| Formula | Symmetry | System | Theory | Result |
|---|---|---|---|---|
| L12 Pd₃Fe | No. 221 | - | PET-OMat-S (machine-learned potential) | polycrystalline longitudinal sound velocity 4.684 km/s; polycrystalline transverse sound velocity 2.487 km/s; Debye temperature from elastic constants 337.8 K |
| WMoS4 | - | sheet, -1.5% uniaxial strain along a shortest lattice vector | GFN1-xTB (tight binding) | theoretical E_gap 1.8 eV |